Crystal, Space group, Functional, Result
Nb5P4, I4/m, DFT-r2SCAN, N_4d(EF) of Nb in states/(eV·Nb atom) 0.52; N_3p(EF) of P in states/(eV·P atom) 0.14
CaPdPtIn2, P4/nmm, DFT-r2SCAN, N_3d(EF) of Ca in states/(eV·Ca atom) 0.39; N_4d(EF) of Pd in states/(eV·Pd atom) 0.16; N_5d(EF) of Pt in states/(eV·Pt atom) 0.29; N_5s(EF) of In in states/(eV·In atom) 0.062; N_5p(EF) of In in states/(eV·In atom) 0.54
BaSrRhCu, R3m, r2SCAN+rVV10, N_5d(EF) of Ba in states/(eV·Ba atom) 0.35; N_4d(EF) of Sr in states/(eV·Sr atom) 0.24; N_4d(EF) of Rh in states/(eV·Rh atom) 0.46; N_3d(EF) of Cu in states/(eV·Cu atom) 0.22
Zr6CoN4, Cmcm, DFT-r2SCAN, N_3d(EF) of Co in states/(eV·Co atom) 0.68; N_4d(EF) of Zr in states/(eV·Zr atom) 0.49; N_2p(EF) of N in states/(eV·N atom) 0.093
Pt4Ni7Ge, Cm, DFT-r2SCAN, N_3d(EF) of Ni in states/(eV·Ni atom) 0.90; N_5d(EF) of Pt in states/(eV·Pt atom) 0.50; N_4s(EF) of Ge in states/(eV·Ge atom) 0.083; N_4p(EF) of Ge in states/(eV·Ge atom) 0.21
Cu2CaSi, Cmcm, DFT-r2SCAN, N_3d(EF) of Ca in states/(eV·Ca atom) 0.58; N_3d(EF) of Cu in states/(eV·Cu atom) 0.094; N_3p(EF) of Si in states/(eV·Si atom) 0.39
Sn2In3IrLa3, P-62m, DFT-r2SCAN, N_5p(EF) of Sn in states/(eV·Sn atom) 0.085
Rb3Cu2MnBr8, P-3m1, r2SCAN+U+rVV10, N_3d(EF) of Cu in states/(eV·Cu atom) 1.15; N_3d(EF) of Mn in states/(eV·Mn atom) 0.16; N_4p(EF) of Br in states/(eV·Br atom) 0.24
LaYCo2Ge2C, Cm, DFT-r2SCAN, N_2p(EF) of C in states/(eV·C atom) 0.18
Ba5Si6, Cmmm, DFT-r2SCAN, N_5d(EF) of Ba in states/(eV·Ba atom) 0.59; N_3p(EF) of Si in states/(eV·Si atom) 0.23
MnNi5S, P4/mmm, DFT-r2SCAN, N_3d(EF) of Mn in states/(eV·Mn atom) 0.074; N_3d(EF) of Ni in states/(eV·Ni atom) 0.45; N_3p(EF) of S in states/(eV·S atom) 0.22
Zr5Sb3As, P6_3/mcm, DFT-r2SCAN, N_4d(EF) of Zr in states/(eV·Zr atom) 0.90; N_5s(EF) of Sb in states/(eV·Sb atom) 0.022; N_5p(EF) of Sb in states/(eV·Sb atom) 0.16; N_4s(EF) of As in states/(eV·As atom) 0.011; N_4p(EF) of As in states/(eV·As atom) 0.30
MgGe2, R-3m, DFT-r2SCAN, N_4s(EF) of Ge in states/(eV·Ge atom) 0.055; N_4p(EF) of Ge in states/(eV·Ge atom) 0.19
Rh2Fe3, P4/mmm, DFT-r2SCAN, N_3d(EF) of Fe in states/(eV·Fe atom) 0.63; N_4d(EF) of Rh in states/(eV·Rh atom) 0.20
FeMgGe4, I4/mcm, DFT-r2SCAN, N_3d(EF) of Fe in states/(eV·Fe atom) 0.43; N_4s(EF) of Ge in states/(eV·Ge atom) 0.034; N_4p(EF) of Ge in states/(eV·Ge atom) 0.13
RhTaTi, C2/m, DFT-r2SCAN, N_3d(EF) of Ti in states/(eV·Ti atom) 0.61; N_5d(EF) of Ta in states/(eV·Ta atom) 0.54; N_4d(EF) of Rh in states/(eV·Rh atom) 0.60
Ir4La2Ge3As, P-4m2, DFT-r2SCAN, N_5d(EF) of La in states/(eV·La atom) 0.50; N_4f(EF) of La in states/(eV·La atom) 0.058; N_5d(EF) of Ir in states/(eV·Ir atom) 0.28; N_4s(EF) of Ge in states/(eV·Ge atom) 0.028; N_4p(EF) of Ge in states/(eV·Ge atom) 0.29; N_4s(EF) of As in states/(eV·As atom) 0.012
Ca2Rh4Sb3As, P-4m2, DFT-r2SCAN, N_3d(EF) of Ca in states/(eV·Ca atom) 0.33; N_4d(EF) of Rh in states/(eV·Rh atom) 0.68; N_5s(EF) of Sb in states/(eV·Sb atom) 0.051; N_5p(EF) of Sb in states/(eV·Sb atom) 0.44; N_4s(EF) of As in states/(eV·As atom) 0.11; N_4p(EF) of As in states/(eV·As atom) 0.24
Al3W2Ti4C3, C2/c, DFT-r2SCAN, N_3d(EF) of Ti in states/(eV·Ti atom) 0.54; N_5d(EF) of W in states/(eV·W atom) 0.47; N_3p(EF) of Al in states/(eV·Al atom) 0.11; N_2p(EF) of C in states/(eV·C atom) 0.057
Ga8Cu3Sc3, Immm, DFT-r2SCAN, N_3d(EF) of Sc in states/(eV·Sc atom) 0.90; N_3d(EF) of Cu in states/(eV·Cu atom) 0.14; N_4s(EF) of Ga in states/(eV·Ga atom) 0.038; N_4p(EF) of Ga in states/(eV·Ga atom) 0.17
LiNdGe, P-62m, DFT-r2SCAN, N_5d(EF) of Nd in states/(eV·Nd atom) 0.029; N_4s(EF) of Ge in states/(eV·Ge atom) 0.00; N_4p(EF) of Ge in states/(eV·Ge atom) 0.041
Pu6VO12, P-1, r2SCAN+U, N_6d(EF) of Pu in states/(eV·Pu atom) 0.021; N_5f(EF) of Pu in states/(eV·Pu atom) 1.39; N_3d(EF) of V in states/(eV·V atom) 0.10; N_2p(EF) of O in states/(eV·O atom) 0.039
CaNiPt2, R-3m, DFT-r2SCAN, N_3d(EF) of Ca in states/(eV·Ca atom) 0.12; N_3d(EF) of Ni in states/(eV·Ni atom) 0.88; N_5d(EF) of Pt in states/(eV·Pt atom) 0.48
CoNb2B2, P4/mbm, DFT-r2SCAN, N_4d(EF) of Nb in states/(eV·Nb atom) 0.51; N_3d(EF) of Co in states/(eV·Co atom) 0.27; N_2p(EF) of B in states/(eV·B atom) 0.088